Simulation summary

Hf2CoNi6, (001) thin film, slab thickness of about 12 Å, indexed in the ordered cell, Ni atoms nearest the surface replaced with Pd
functional: r2SCAN
density of states within about 0.2 eV of the Fermi energy: 0.777 states/eV per atom
near-EF spin polarization: -24.15 %
largest on-site spin moment: 1.452 Bohr magnetons

Ta2CN(110) [Cmc21], film 4.1 angstroms in thickness
functional: r²SCAN+rVV10
density of states within about 0.2 eV of the Fermi energy: 0.656 states/eV per atom

Zr5GaSn2(101) [I4/mcm], film 12.2 angstroms in thickness
functional: PBEsol
density of states within about 0.2 eV of the Fermi energy: 1.006 states/eV per atom

TaNb11(001) [Immm], film 4.9 angstroms in thickness
functional: r²SCAN+SOC
density of states within about 0.2 eV of the Fermi energy: 0.771 states/eV per atom

FeRh4Si2 [R-3m], (10-11) surface, 6.9 Å film
functional: r2SCAN
density of states within about 0.2 eV of the Fermi energy: 0.423 states/eV per atom
near-EF spin polarization: -10.36 %
largest on-site spin moment: 3.345 Bohr magnetons

Ca8Rh(111) [Fm-3m], film 12.7 angstroms in thickness
functional: HSE06
remark: doubtful
density of states within about 0.2 eV of the Fermi energy: 0.781 states/eV per atom

BaInP [P4/nmm], (110) surface, 9.6 Å film
functional: r²SCAN+SOC
density of states within about 0.2 eV of the Fermi energy: 0.243 states/eV per atom

La2AgSi3 [P-6m2]
functional: r²SCAN+SOC
density of states within about 0.2 eV of the Fermi energy: 0.521 states/eV per atom